Task: estimate the HSE06 result for the F–H complex (F_O–Hᵢ) in α-aluminum(III) oxide (charge -1, spin 1/2, about C1 symmetry, nucleus: Al with 6 O at 1.79 to 2.00 Å, 3.22 Å from the atom with the most spin) (remark: this charge is never the stable one).
Answer: quadrupole coupling eQVzz/h of ²⁷Al -6.50 MHz, field-gradient asymmetry η 0.36, net spin on the atom (in its Voronoi cell) 0.009 electrons, net s spin on the atom (in its PAW sphere) 0.005 electrons, net p spin on the atom (in its PAW sphere) 0.004 electrons and net d spin on the atom (in its PAW sphere) 0.001 electrons

Task: estimate the PBEsol on HSE06 geometries result for a P substitutional on Al in aluminium nitride (AlN) (charge -1, spin 1/2, about Cs symmetry, nucleus: Al with 4 N at 1.87 to 1.94 Å, 3.09 Å from the atom with the most spin, mean of 2 alike) (remark: this charge is never the stable one).
Answer: quadrupole coupling eQVzz/h of ²⁷Al 3.82 MHz and net spin on the atom (in its Voronoi cell) 0.006 electrons